Calculated properties

With HSE06 hybrid DFT, we obtain for the Te_{Si} defect in akimotoite (MgSiO3) (1/8 substitution) a theoretical max. energy gap near E_F of 4.662 eV and a theoretical energy of the lowest unoccupied state relative to the highest occupied state of 4.662 eV. Experimentally, undoped MgSiO3 (enstatite, Pbca) has a band gap of 8.8 eV (300 K, normal-incidence specular reflectance).
Calculations on Ta3V3Rh2 (10-10) in #155 (8.0 Å thin film) with optB88-vdW yield a work function Φ of 3.85 eV.